First-principles data

formula, symmetry, system, method, remark, result
TaTiSi2, No. 187, under uniaxial strain of -1.2% in the [001] direction, MACE-MPA-0 (machine-learned potential), without LO-TO splitting, highest-frequency Γ mode without LO–TO splitting 233 cm-1
KNaI2, R-3m, -3% biaxial strain in the (0001) plane, PBEsol, -, cell parameter a 4.572 angstrom; lattice parameter c 24.10 angstrom; crystal density 3.607 g/cm^3; mean distance to the closest neighbouring atom 3.262 angstrom; shortest Na–neighbor distance in the first coordination shell 3.203 angstrom; distance from sodium to the furthest atom in its first coordination sphere 3.203 angstrom
PbInLi2, No. 225, +3% isotropic strain within the (001) plane, PBE, -, energy relative to the unstrained structure 3.998 meV atom⁻¹; mean in-plane stress σ_∥ (positive = tensile) 0.912 GPa
BiScSb2Te6, -, 2D slab, r²SCAN, -, calculated smallest valence-to-conduction band gap at the same k-point 1.331 eV